Relaxed structures from a DFT study of N on O's site near the interface of amorphous HfO2 on amorphous In3GaZn2O8

They can include metastable forms and reference structures, such as a clean host or a free molecule. Learned potentials proposed many of the starting structures, and made any amorphous part.

A periodic cell (Ga10Hf40In30NO159Zn20, charge +1, net moment 2 μB), relaxed in r2SCAN:
260
Lattice="11 0 0 0 11 0 0 0 26.6804" pbc="T T T"
O 4.348 5.743 0.333
In 1.72 9.252 0.264
O 5.064 0.016 0.512
Ga 0.84 4.086 0.745
O 3.47 8.262 0.725
In 9.628 1.838 0.948
O 10.508 5.395 0.915
Zn 5.054 1.882 1.074
O 0.402 7.787 1.131
O 7.001 5.306 1.429
Zn 6.902 7.394 1.428
O 7.413 9.653 1.479
O 8.85 7.34 1.594
In 9.607 9.389 1.79
O 0.581 2.615 1.918
In 4.856 9.506 1.947
O 0.691 10.217 1.902
In 1.878 0.955 1.967
O 1.94 5.055 1.986
In 3.651 6.511 2.111
Zn 7.21 0.431 2.238
In 8.878 5.259 2.338
O 3.561 2.166 2.411
Zn 5.909 4.123 2.439
Ga 0.726 6.454 2.409
O 9.226 0.408 2.469
O 6.412 2.279 2.5
O 9.137 3.195 2.764
O 5.379 7.613 2.766
O 3.119 10.413 2.926
Zn 3.015 3.803 3.291
O 2.108 7.339 3.304
O 4.593 5.019 3.471
O 5.772 10.718 3.52
O 10.504 5.909 3.669
In 1.529 9.252 3.696
Zn 4.233 0.867 3.813
O 10.255 9.083 3.892
Zn 7.731 2.436 3.95
In 10.987 3.386 3.978
O 7.885 5.609 4.246
O 0.672 1.277 4.266
In 9.932 0.124 4.497
In 5.762 6.565 4.657
In 9.232 7.367 4.66
O 1.848 3.936 4.795
O 7.988 0.681 4.917
O 7.275 8.077 4.885
In 6.615 9.929 5.277
O 3.48 1.343 5.474
O 9.784 3.654 5.643
O 7.034 3.088 5.673
O 3.828 6.902 5.684
O 1.835 9.318 5.76
Ga 8.076 4.639 5.86
In 1.521 1.132 6.216
In 2.602 5.255 6.214
O 4.732 9.699 6.326
O 6.307 5.502 6.37
O 10.629 0.028 6.514
Ga 3.336 8.463 6.515
O 9.899 7.891 6.559
Ga 4.245 0.407 6.873
In 7.612 1.399 6.911
Zn 5.477 3.583 6.858
Zn 0.291 9.164 6.961
O 7.441 10.329 7.168
O 5.556 1.56 7.408
O 3.808 4.224 7.512
O 8.798 5.265 7.488
O 1.008 5.503 7.486
In 10.575 3.956 7.647
O 2.729 0.311 7.894
O 0.821 2.224 7.934
Ga 9.138 7.015 7.942
O 9.056 2.296 8.053
Zn 6.331 6.061 8.171
O 2.827 8.086 8.257
In 10.308 0.573 8.56
O 6.307 4.073 8.797
O 7.532 7.529 8.758
O 0.488 9.763 8.854
Zn 1.476 6.71 8.965
In 6.978 9.635 9.033
Zn 2.154 1.921 9.317
O 10.405 6.985 9.296
Zn 5.386 1.274 9.399
In 2.63 9.794 9.507
In 4.3 4.451 9.566
O 4.938 10.346 9.59
O 7.258 1.135 9.681
In 7.993 3.304 9.657
O 9.044 9.976 9.679
O 10.011 4.195 9.83
O 5.282 6.428 9.839
O 3.983 2.425 9.89
O 2.65 5.649 10.241
Ga 10.519 8.772 10.239
O 10.295 1.226 10.552
O 2.255 0.451 10.725
O 1.326 8.015 10.7
Ga 9.803 5.893 10.795
In 7.014 7.078 11.012
In 3.762 7.196 11.109
In 8.451 0.39 11.192
O 1.661 2.973 11.169
O 8.01 5.244 11.223
O 6.679 9.137 11.153
O 9.151 7.641 11.344
In 10.645 3.046 11.608
O 3.535 9.156 11.602
Ga 5.148 10.124 11.575
Zn 0.723 0.391 11.849
N 8.378 2.77 11.772
In 3.551 1.912 11.928
O 4.073 4.076 12.082
In 2.05 4.793 12.125
O 10.787 9.691 12.054
O 5.438 0.896 12.221
O 10.873 5.224 12.184
O 5.412 6.782 12.541
In 1.373 8.368 12.774
Zn 8.082 4.29 12.973
O 10.801 1.544 13.143
In 9.159 8.78 13.128
O 8.11 10.72 13.073
O 2.599 6.599 13.183
Ga 4.994 5.114 13.257
O 2.595 0.992 13.557
O 5.22 9.86 13.663
O 6.413 4.111 13.799
O 10.746 7.507 13.865
O 1.234 3.926 13.958
Zn 5.886 8.055 14.005
O 7.738 7.691 14.075
Hf 6.352 0.443 14.244
Zn 3.391 10.377 14.341
O 9.219 4.631 14.444
Hf 0.011 5.604 14.41
Zn 9.762 0.736 14.682
Hf 1.189 2.026 14.716
O 2.253 8.781 14.664
O 4.329 5.314 14.989
O 5.199 1.952 15.094
O 8.064 0.462 15.414
Hf 3.15 7.014 15.355
O 0.474 10.954 15.354
Zn 8.305 6.732 15.598
O 10.43 2.437 15.66
O 4.908 7.992 15.68
Hf 5.817 3.921 15.789
O 1.513 5.921 15.852
O 2.463 2.405 16.231
O 5.83 10.771 16.168
O 10.026 5.98 16.271
O 3.1 10.75 16.279
O 7.488 2.833 16.383
O 6.946 5.478 16.39
Hf 9.267 3.882 16.459
Hf 1.358 9.757 16.676
Hf 4.337 1.221 16.858
O 7.651 7.97 17.05
Hf 5.82 8.958 17.216
Hf 7.799 0.954 17.342
O 2.505 7.864 17.277
O 4.655 3.431 17.35
O 10.806 8.319 17.375
O 0.15 4.128 17.598
Hf 0.666 6.453 17.681
O 9.488 10.716 17.666
Hf 2.032 3.345 17.925
O 9.253 2.117 18.245
O 8.634 4.681 18.224
O 5.949 1.298 18.312
Hf 9.048 8.837 18.343
Hf 7.08 6.047 18.362
O 5.311 7.412 18.435
O 4.495 9.933 18.523
O 7.231 10.056 18.523
O 1.294 10.696 18.466
O 3.368 1.895 18.676
O 2.2 5.21 18.727
O 0.906 2.159 19.132
Hf 10.495 0.589 19.238
Hf 10.064 3.706 19.448
O 5.984 4.836 19.352
Hf 3.607 8.175 19.379
Hf 5.244 3.019 19.452
O 10.688 5.893 19.507
O 8.352 7.217 19.497
O 1.49 7.738 19.73
O 10.02 9.511 19.999
Hf 5.91 10.725 20.048
Hf 2.509 0.691 20.096
O 6.836 2.45 20.503
O 4.524 1.06 20.73
O 9.831 1.965 20.709
O 8.72 4.523 20.738
Hf 1.535 5.801 20.654
O 3.627 6.608 20.668
O 2.721 9.723 20.734
O 5.09 9.061 20.91
O 0.643 0.201 21.008
O 0.496 4.014 21.044
O 4.284 3.707 21.138
Hf 9.3 6.369 21.151
Hf 0.707 9.092 21.199
O 7.343 10.679 21.392
O 2.303 1.941 21.72
O 0.109 6.999 21.884
Hf 7.499 3.492 21.998
Hf 0.321 2.158 22.09
O 8.031 7.629 22.098
Hf 4.404 5.507 22.22
O 6.418 5.21 22.387
O 2.266 5.651 22.545
Hf 3.912 9.142 22.596
Hf 4.154 2.164 22.656
Hf 8.21 9.542 22.674
O 1.968 8.575 22.824
O 10.225 9.415 22.798
O 4.196 0.043 23.113
O 8.866 5.383 23.089
O 6.195 2.369 23.254
O 8.905 2.622 23.281
O 4.812 7.377 23.278
O 4.04 4.065 23.625
O 0.607 0.683 23.726
O 0.445 3.263 23.819
Hf 7.263 6.596 23.807
Hf 1.355 6.879 23.836
O 7.275 8.657 24.273
O 8.619 10.93 24.262
Hf 9.73 4.213 24.546
O 3.219 1.847 24.561
Hf 7.525 1.713 24.685
Hf 10.512 10.258 24.696
O 6.136 0.195 24.922
O 10.935 5.916 24.911
O 3.75 9.204 24.858
O 5.76 5.797 25.001
O 2.805 6.31 25.06
O 0.586 8.51 25.243
Hf 4.129 0.126 25.259
Hf 1.18 1.903 25.27
O 8.056 3.512 25.502
O 8.403 6.27 25.502
Hf 3.868 4.317 25.599
Hf 4.49 7.385 25.593
Hf 7.282 9.895 26.078
O 10.847 0.576 26.205
O 10.608 3.13 26.201
O 9.29 9.153 26.222
O 5.305 3.149 26.346
O 2.179 3.51 26.292
Zn 6.77 4.695 26.303
Hf 10.03 7.115 26.359
O 2.385 0.312 26.507
O 6.038 8.297 26.566
O 7.924 0.966 26.651

A periodic cell (Ga10Hf40In30NO159Zn20, charge +4, net moment 1 μB), relaxed in r2SCAN:
260
Lattice="11 0 0 0 11 0 0 0 26.6804" pbc="T T T"
O 7.888 0.956 0.042
In 1.721 9.296 0.237
O 4.372 5.785 0.334
O 5.087 0.067 0.517
Ga 0.859 4.134 0.738
O 3.455 8.292 0.718
In 9.649 1.877 0.923
O 10.524 5.452 0.911
Zn 5.019 1.944 1.045
O 0.374 7.854 1.144
O 7.019 5.378 1.42
Zn 6.921 7.439 1.461
O 7.449 9.645 1.5
O 8.846 7.388 1.627
In 9.692 9.401 1.77
O 0.604 2.659 1.915
In 4.814 9.538 1.915
O 0.729 10.27 1.903
In 1.907 1.006 1.962
O 1.948 5.1 1.986
Zn 7.196 0.498 2.075
In 3.66 6.546 2.104
In 8.9 5.279 2.33
O 9.216 0.403 2.409
O 3.58 2.222 2.412
Zn 5.91 4.165 2.378
Ga 0.737 6.501 2.405
O 6.422 2.318 2.457
O 9.156 3.212 2.724
O 5.386 7.666 2.76
O 3.152 10.475 2.943
Zn 3.031 3.855 3.295
O 2.121 7.38 3.302
O 4.62 5.053 3.449
O 5.82 10.772 3.416
O 10.518 5.939 3.661
In 1.562 9.296 3.676
Zn 4.286 0.927 3.793
Zn 7.74 2.474 3.891
In 0.03 3.406 3.939
O 10.294 9.108 3.899
O 0.725 1.292 4.244
O 7.907 5.624 4.23
In 9.969 0.16 4.439
In 5.789 6.576 4.622
In 9.26 7.39 4.654
O 8.008 0.692 4.812
O 1.863 3.989 4.8
O 7.303 8.083 4.863
In 6.644 9.942 5.178
O 3.572 1.4 5.479
O 7.052 3.106 5.633
O 9.798 3.666 5.58
O 3.863 6.936 5.66
O 1.883 9.418 5.741
Ga 8.097 4.658 5.835
In 1.599 1.052 6.183
In 2.632 5.3 6.206
O 6.338 5.51 6.337
O 4.789 9.752 6.275
O 10.643 0.038 6.468
Ga 3.384 8.519 6.46
O 9.919 7.85 6.592
In 7.669 1.387 6.769
Zn 5.494 3.591 6.832
Ga 4.351 0.465 6.872
Zn 0.29 9.167 6.87
O 7.493 10.338 7.089
O 5.668 1.597 7.46
In 10.642 3.932 7.521
O 3.844 4.265 7.502
O 8.859 5.216 7.499
O 1.025 5.519 7.511
O 2.837 0.326 7.889
O 0.864 2.211 7.896
O 9.12 2.264 7.926
Ga 9.133 6.978 7.967
Zn 6.182 6.107 8.098
O 2.889 8.084 8.194
In 10.365 0.59 8.52
O 7.489 7.489 8.721
O 0.627 9.819 8.737
O 6.298 4.155 8.818
Zn 1.608 6.692 8.948
In 7.062 9.611 8.942
Zn 2.177 1.865 9.3
In 7.986 3.212 9.405
O 10.353 7.071 9.408
Zn 5.503 1.27 9.456
In 2.808 9.775 9.462
In 4.269 4.381 9.577
O 9.121 9.896 9.585
O 5.109 10.334 9.563
O 7.382 1.205 9.848
O 5.166 6.438 9.786
O 4.013 2.346 9.886
O 9.783 4.179 9.95
Ga 10.74 8.867 10.058
O 2.619 5.546 10.267
O 10.27 1.208 10.527
O 1.436 8.003 10.649
O 2.243 0.365 10.691
Ga 9.957 5.836 10.782
In 6.803 7.06 10.89
In 8.561 0.189 11.238
O 1.639 2.889 11.155
In 3.662 7.105 11.211
O 6.867 9.153 11.167
O 3.676 9.114 11.47
O 7.508 3.58 11.59
O 8.666 6.818 11.605
Ga 5.261 10.066 11.574
In 10.612 2.984 11.655
Zn 0.735 0.328 11.846
In 3.512 1.819 11.91
O 10.648 9.516 11.886
O 4.124 3.984 12.085
O 5.434 0.859 12.233
N 8.242 2.793 12.205
In 2.097 4.652 12.193
O 10.946 5.136 12.162
O 5.428 6.666 12.533
In 1.247 8.264 12.754
In 8.992 8.48 12.969
O 10.732 1.429 13.12
O 2.563 6.551 13.119
O 8.26 10.526 13.164
Ga 5.119 4.964 13.263
O 2.504 0.89 13.498
O 5.206 9.791 13.632
O 10.636 7.369 13.744
O 1.173 3.805 13.967
O 6.386 3.936 14.025
Zn 5.819 7.973 14.047
Hf 6.221 0.475 14.222
Zn 8.039 2.982 14.238
Zn 3.336 10.29 14.247
O 7.658 7.73 14.258
Hf 10.951 5.483 14.396
Zn 9.695 0.356 14.505
O 9.245 4.423 14.533
O 2.192 8.714 14.56
Hf 1.077 1.899 14.769
O 4.295 5.309 14.927
O 7.988 1.117 15.063
O 5.102 1.88 15.23
Hf 3.097 6.994 15.317
O 0.391 10.817 15.29
O 10.415 2.349 15.741
Zn 8.24 6.684 15.689
O 4.827 7.994 15.713
O 1.466 5.878 15.797
Hf 5.657 4.019 15.96
O 6.091 10.734 16.145
O 3.121 10.607 16.196
O 2.398 2.246 16.262
O 9.994 5.971 16.25
O 7.437 3.023 16.482
O 6.736 5.599 16.497
Hf 9.369 3.886 16.593
Hf 1.313 9.697 16.692
Hf 4.226 1.088 16.919
O 7.626 7.978 17.114
Hf 7.741 1.055 17.228
O 2.398 7.849 17.197
Hf 5.813 8.957 17.216
O 4.377 3.579 17.443
O 10.757 8.336 17.376
O 0.188 4.17 17.628
O 9.393 10.794 17.552
Hf 0.65 6.464 17.659
Hf 2.11 3.369 17.903
O 5.945 1.387 18.243
O 9.221 2.194 18.231
O 8.646 4.788 18.257
Hf 7.065 6.103 18.444
Hf 9.004 8.907 18.353
O 1.255 10.734 18.41
O 5.297 7.484 18.504
O 4.478 10.051 18.453
O 7.206 10.103 18.559
O 3.358 1.86 18.679
O 2.184 5.262 18.728
O 0.923 2.209 19.136
Hf 10.468 0.658 19.174
O 5.982 4.834 19.383
Hf 3.627 8.261 19.443
Hf 5.196 3.042 19.475
Hf 10.092 3.767 19.498
O 10.696 5.945 19.523
O 8.365 7.296 19.544
O 1.504 7.811 19.739
O 10.015 9.623 19.955
Hf 5.927 10.814 20.049
Hf 2.473 0.745 20.129
O 6.797 2.423 20.504
Hf 1.544 5.861 20.64
O 4.5 1.121 20.736
O 9.814 2.019 20.691
O 3.633 6.676 20.684
O 8.71 4.569 20.754
O 2.699 9.794 20.752
O 5.056 9.143 20.88
O 0.607 0.263 20.984
O 4.255 3.753 21.145
O 0.488 4.064 21.071
Hf 9.308 6.417 21.169
Hf 0.688 9.153 21.191
O 7.303 10.727 21.439
O 2.284 1.985 21.748
O 0.113 7.065 21.888
Hf 7.485 3.499 21.968
Hf 0.299 2.192 22.09
O 8.026 7.673 22.116
Hf 4.407 5.554 22.227
O 6.422 5.23 22.387
O 2.271 5.696 22.54
Hf 3.901 9.194 22.609
Hf 4.139 2.211 22.662
Hf 8.187 9.584 22.692
O 1.96 8.637 22.83
O 10.202 9.476 22.788
O 4.19 0.091 23.121
O 8.879 5.432 23.106
O 6.189 2.413 23.271
O 8.88 2.658 23.284
O 4.818 7.428 23.272
O 4.043 4.112 23.629
O 0.607 0.718 23.725
O 0.435 3.294 23.822
Hf 7.269 6.616 23.793
Hf 1.363 6.923 23.82
O 7.256 8.682 24.292
O 8.603 10.965 24.303
Hf 9.736 4.242 24.543
O 3.224 1.894 24.571
Hf 7.5 1.766 24.688
Hf 10.515 10.298 24.685
O 6.138 0.225 24.916
O 10.946 5.951 24.901
O 3.759 9.246 24.864
O 5.768 5.844 24.999
O 2.823 6.364 25.061
O 0.581 8.544 25.238
Hf 4.133 0.171 25.256
Hf 1.189 1.947 25.264
O 8.402 6.296 25.517
O 8.091 3.514 25.557
Hf 3.881 4.361 25.598
Hf 4.498 7.423 25.585
Hf 7.293 9.915 26.032
O 10.848 0.616 26.203
O 10.633 3.178 26.207
O 9.293 9.179 26.223
O 5.339 3.196 26.327
O 2.199 3.549 26.294
Zn 6.806 4.756 26.286
Hf 10.043 7.14 26.33
O 2.397 0.351 26.512
O 6.042 8.361 26.62

A periodic cell (Ga10Hf40In30NO159Zn20, charge +2, net moment 1 μB), relaxed in r2SCAN:
260
Lattice="11 0 0 0 11 0 0 0 26.6804" pbc="T T T"
In 1.727 9.293 0.248
O 4.358 5.788 0.33
O 5.082 0.052 0.503
Ga 0.851 4.122 0.738
O 3.469 8.298 0.727
In 9.64 1.871 0.925
O 10.53 5.438 0.913
Zn 5.065 1.913 1.061
O 0.407 7.834 1.133
O 7.014 5.341 1.416
Zn 6.916 7.425 1.411
O 7.434 9.685 1.478
O 8.862 7.372 1.592
In 9.627 9.415 1.78
O 0.599 2.65 1.909
In 4.874 9.537 1.93
O 0.71 10.259 1.899
In 1.902 0.995 1.955
O 1.952 5.086 1.984
In 3.66 6.548 2.106
Zn 7.232 0.463 2.227
In 8.892 5.294 2.321
O 9.258 0.439 2.44
O 3.581 2.205 2.409
Zn 5.907 4.148 2.393
Ga 0.737 6.488 2.397
O 6.423 2.307 2.484
O 9.161 3.232 2.743
O 5.396 7.647 2.757
O 3.148 10.456 2.918
Zn 3.03 3.839 3.285
O 2.118 7.36 3.312
O 4.61 5.048 3.451
O 5.793 10.742 3.508
O 10.524 5.935 3.666
In 1.56 9.283 3.66
Zn 4.264 0.905 3.801
Zn 7.753 2.481 3.905
In 0.015 3.428 3.948
O 10.284 9.11 3.897
O 7.91 5.635 4.229
O 0.729 1.323 4.254
In 9.986 0.169 4.447
In 5.793 6.579 4.611
In 9.266 7.392 4.662
O 8.023 0.695 4.842
O 1.864 3.978 4.798
O 7.307 8.081 4.899
In 6.648 9.936 5.242
O 3.562 1.407 5.484
O 7.059 3.112 5.642
O 9.806 3.688 5.614
O 3.866 6.933 5.664
O 1.89 9.38 5.726
Ga 8.099 4.671 5.836
In 1.592 1.149 6.195
In 2.618 5.306 6.194
O 6.319 5.51 6.325
O 4.785 9.748 6.324
O 10.672 0.057 6.472
Ga 3.385 8.511 6.466
O 9.921 7.896 6.59
In 7.66 1.4 6.798
Zn 5.489 3.6 6.821
Ga 4.329 0.467 6.878
Zn 0.322 9.183 6.874
O 7.513 10.348 7.134
O 5.65 1.595 7.457
O 3.814 4.239 7.477
O 8.838 5.286 7.476
O 1.022 5.552 7.505
In 10.613 3.978 7.588
O 2.816 0.346 7.896
O 0.861 2.253 7.909
O 9.105 2.284 7.958
Ga 9.121 7.037 7.965
Zn 6.215 6.12 8.087
O 2.896 8.09 8.206
In 10.36 0.591 8.507
O 7.478 7.529 8.728
O 0.634 9.821 8.744
O 6.288 4.157 8.769
Zn 1.599 6.712 8.951
In 7.091 9.678 9.022
Zn 2.152 1.877 9.333
O 10.35 7.109 9.399
Zn 5.49 1.282 9.46
In 7.97 3.23 9.45
In 4.266 4.391 9.54
In 2.821 9.785 9.467
O 5.094 10.344 9.595
O 9.132 9.922 9.66
O 7.379 1.132 9.779
O 9.852 4.224 9.842
O 5.16 6.426 9.778
O 4.009 2.367 9.894
Ga 10.741 8.892 10.077
O 2.616 5.54 10.259
O 10.378 1.179 10.493
O 2.29 0.368 10.709
O 1.437 7.996 10.655
Ga 9.967 5.843 10.751
In 6.797 7.036 10.886
O 1.613 2.876 11.173
In 3.655 7.099 11.211
O 6.84 9.111 11.203
In 8.605 0.358 11.286
O 7.527 3.514 11.501
O 3.671 9.104 11.496
In 10.561 2.979 11.636
O 8.668 6.811 11.587
Ga 5.257 10.06 11.594
Zn 0.771 0.329 11.847
In 3.532 1.83 11.925
O 10.674 9.516 11.912
N 8.386 2.719 12.15
O 4.095 3.976 12.114
O 10.938 5.153 12.149
O 5.447 0.859 12.238
In 2.073 4.647 12.183
O 5.418 6.653 12.534
In 1.237 8.254 12.767
In 8.968 8.511 12.921
O 10.751 1.385 13.128
O 2.553 6.545 13.12
O 8.246 10.559 13.158
Ga 5.114 4.952 13.267
O 2.529 0.895 13.514
O 5.215 9.8 13.647
O 10.605 7.375 13.744
Zn 8.057 2.986 14.036
O 1.154 3.809 13.966
O 6.395 3.959 14.038
Zn 5.816 7.97 14.035
Hf 6.253 0.482 14.221
O 7.661 7.758 14.243
Zn 3.348 10.288 14.258
Hf 10.926 5.487 14.386
Zn 9.696 0.377 14.54
O 9.223 4.426 14.541
O 2.196 8.713 14.567
Hf 1.073 1.903 14.749
O 4.29 5.307 14.936
O 7.995 1.106 15.122
O 5.112 1.887 15.218
Hf 3.094 6.98 15.315
O 0.396 10.811 15.317
O 10.419 2.346 15.735
Zn 8.246 6.696 15.664
O 4.826 7.989 15.706
O 1.451 5.878 15.781
Hf 5.681 4.006 15.956
O 9.985 5.97 16.248
O 3.128 10.606 16.21
O 6.069 10.74 16.153
O 2.395 2.239 16.252
O 7.406 3.009 16.548
O 6.756 5.601 16.478
Hf 9.336 3.862 16.568
Hf 1.324 9.691 16.697
Hf 4.232 1.104 16.906
O 7.625 7.98 17.105
Hf 7.73 1.046 17.241
O 2.398 7.83 17.196
Hf 5.806 8.952 17.211
O 4.377 3.545 17.425
O 10.758 8.328 17.38
O 0.176 4.162 17.61
Hf 0.637 6.447 17.644
O 9.391 10.785 17.563
Hf 2.099 3.357 17.892
O 9.227 2.183 18.227
O 8.651 4.783 18.247
O 5.925 1.36 18.263
Hf 7.075 6.094 18.426
Hf 9.004 8.9 18.351
O 1.255 10.724 18.419
O 5.297 7.472 18.496
O 4.474 10.022 18.465
O 7.2 10.089 18.562
O 3.348 1.853 18.679
O 2.177 5.248 18.718
O 0.917 2.204 19.128
Hf 10.467 0.652 19.174
O 5.97 4.828 19.343
Hf 3.632 8.247 19.449
Hf 5.194 3.036 19.47
Hf 10.086 3.763 19.482
O 10.696 5.941 19.514
O 8.362 7.29 19.537
O 1.513 7.806 19.749
O 10.012 9.612 19.958
Hf 5.913 10.795 20.046
Hf 2.469 0.744 20.133
O 6.803 2.442 20.495
Hf 1.542 5.853 20.635
O 4.499 1.115 20.737
O 9.812 2.013 20.68
O 8.706 4.567 20.742
O 3.637 6.649 20.676
O 2.699 9.794 20.757
O 5.051 9.121 20.886
O 0.602 0.259 20.985
O 4.262 3.75 21.145
O 0.48 4.06 21.064
Hf 9.304 6.411 21.168
Hf 0.686 9.147 21.193
O 7.29 10.716 21.436
O 2.278 1.986 21.747
O 0.11 7.055 21.88
Hf 7.484 3.505 21.973
Hf 0.285 2.191 22.092
O 8.023 7.667 22.11
Hf 4.404 5.552 22.239
O 6.419 5.237 22.382
O 2.264 5.694 22.536
Hf 3.893 9.193 22.616
Hf 4.143 2.207 22.664
Hf 8.191 9.578 22.691
O 1.955 8.63 22.827
O 10.21 9.457 22.784
O 4.192 0.088 23.118
O 8.879 5.433 23.094
O 6.19 2.408 23.252
O 8.91 2.655 23.253
O 4.807 7.429 23.271
O 4.038 4.105 23.631
O 0.604 0.718 23.717
O 0.445 3.297 23.818
Hf 7.272 6.626 23.808
Hf 1.356 6.918 23.828
O 7.273 8.686 24.289
O 8.622 10.966 24.266
Hf 9.738 4.25 24.536
O 3.223 1.887 24.567
Hf 7.528 1.747 24.672
Hf 10.516 10.291 24.687
O 6.141 0.23 24.913
O 10.94 5.952 24.906
O 3.743 9.247 24.86
O 5.759 5.84 24.992
O 2.81 6.353 25.055
O 0.587 8.543 25.238
Hf 4.136 0.169 25.26
Hf 1.184 1.94 25.26
O 8.062 3.545 25.483
O 8.406 6.303 25.51
Hf 3.871 4.36 25.603
Hf 4.493 7.426 25.591
Hf 7.288 9.935 26.081
O 10.857 0.608 26.195
O 10.614 3.17 26.197
O 9.296 9.187 26.216
O 2.185 3.545 26.286
Zn 6.784 4.735 26.286
O 5.312 3.198 26.352
Hf 10.04 7.152 26.351
O 2.396 0.351 26.507
O 7.926 1.005 26.645
O 6.029 8.346 26.578
